Calculated properties

With rev-vdW-DF2, from the elastic constants, we obtain for orthorhombic silicon(IV) sulfide a compressional wave speed in the polycrystal of 3.59 km s⁻¹, a v_t (polycrystal) of 1.91 km s⁻¹ and an elastic Debye temperature of 156 K.
With r²SCAN, from the elastic constants, we obtain for BiCo2O6 in P-31m a compressional wave speed in the polycrystal of 5.72 km s⁻¹, a v_t (polycrystal) of 3.43 km s⁻¹ and an elastic Debye temperature of 509 K.
With r²SCAN, from the elastic constants, we obtain for zuktamrurite (iron diphosphide) a compressional wave speed in the polycrystal of 8.94 km s⁻¹, a v_t (polycrystal) of 5.72 km s⁻¹ and an elastic Debye temperature of 798 K.